DFT results

According to PBEsol, a nanosheet of GeGaSbTe4 has an electron work function of 4.84 eV.

At the revPBE level, a nanosheet of HfZrNbSe6 (biaxial in-plane strain ε = -0.75%) shows an electron work function of 5.03 eV.

At the r2SCAN level, a sheet of NbSSe (+0.5% biaxial strain in its plane) (remark: doubtful) shows an electron work function of 5.99 eV.

According to PBEsol, a nanosheet of WTaS4 has an electron work function of 5.88 eV.